{"formula": "VRuCu2", "sg": "P4/mmm", "xc": "DFT-HSE06", "enthalpy of formation [eV/atom]": 0.01}
{"formula": "ordered In0.8Al0.2As", "sg": "#119", "xc": "WC", "remark": "doubtful: it includes the strain energy of another functional's geometry", "enthalpy of formation [eV/atom]": -0.26}
{"formula": "LiTiNO", "sg": "#59", "xc": "DFT (LDA)", "remark": "doubtful: it includes the strain energy of another functional's geometry", "enthalpy of formation [eV/atom]": -2.37}
{"formula": "ordered W0.75Mo0.25Ta2", "sg": "#71", "xc": "rev-vdW-DF2", "remark": "doubtful: it includes the strain energy of another functional's geometry", "enthalpy of formation [eV/atom]": -0.08}
{"formula": "TaNb3AsN3", "sg": "#25", "xc": "DFT-HSE06", "enthalpy of formation [eV/atom]": -0.87}
{"formula": "IrRhAl2", "sg": "#67", "xc": "PET-OMAD-S (machine-learned potential)", "enthalpy of formation [eV/atom]": -0.73}
{"formula": "MgTiPt6", "sg": "P4/mmm", "xc": "rev-vdW-DF2", "enthalpy of formation [eV/atom]": -0.76}
{"formula": "RuAsP", "sg": "#31", "xc": "TPSS", "remark": "doubtful: it includes the strain energy of another functional's geometry", "enthalpy of formation [eV/atom]": -0.46}
{"formula": "Mo2VN3", "sg": "#38", "xc": "SevenNet-0 (machine-learned potential)", "enthalpy of formation [eV/atom]": -0.61}
{"formula": "V5Al", "sg": "#65", "xc": "DFT-HSE06", "enthalpy of formation [eV/atom]": -0.17}
{"formula": "Au6AgPd", "sg": "Cmmm", "xc": "MS-B86bl", "remark": "doubtful: it includes the strain energy of another functional's geometry", "enthalpy of formation [eV/atom]": -0.06}
{"formula": "CsSbO2", "sg": "C2/c", "xc": "optB88-vdW", "remark": "doubtful: it includes the strain energy of another functional's geometry", "enthalpy of formation [eV/atom]": -1.65}
{"formula": "Hf3TiS8", "sg": "R-3m", "xc": "DFT-PBEsol", "enthalpy of formation [eV/atom]": -1.52}
{"formula": "Sr2AsCl", "sg": "#166", "xc": "optB88-vdW", "enthalpy of formation [eV/atom]": -1.89}
{"formula": "Sc2SSe2", "sg": "#71", "xc": "vdW-DF-cx", "remark": "doubtful: it includes the strain energy of another functional's geometry", "enthalpy of formation [eV/atom]": -1.83}
{"formula": "TaWCSe2", "sg": "#156", "xc": "BEEF-vdW", "enthalpy of formation [eV/atom]": -0.47}
{"formula": "CoNiAu2Sn8", "sg": "#139", "xc": "DFT-r2SCAN", "enthalpy of formation [eV/atom]": -0.02}
{"formula": "Nb2AlC", "sg": "#160", "xc": "DFT-PBEsol", "enthalpy of formation [eV/atom]": -0.58}
{"formula": "CuSnSeS2", "sg": "#12", "xc": "DFT (LDA)", "remark": "doubtful: it includes the strain energy of another functional's geometry", "enthalpy of formation [eV/atom]": -0.25}
{"formula": "ScNiMg", "sg": "#189", "xc": "r²SCAN+rVV10", "enthalpy of formation [eV/atom]": -0.23}
{"formula": "In5AlP6", "sg": "#156", "xc": "DFT-HSE06", "enthalpy of formation [eV/atom]": -0.38}
{"formula": "Ge2Si", "sg": "#74", "xc": "DFT (LDA)", "remark": "doubtful: it includes the strain energy of another functional's geometry", "enthalpy of formation [eV/atom]": 0.01}
{"formula": "Nb2AuC", "sg": "P63/mmc", "xc": "DFT-r2SCAN", "enthalpy of formation [eV/atom]": -0.50}
{"formula": "Ti3Ni3In2Ga", "sg": "#38", "xc": "DFT-PBEsol", "enthalpy of formation [eV/atom]": -0.41}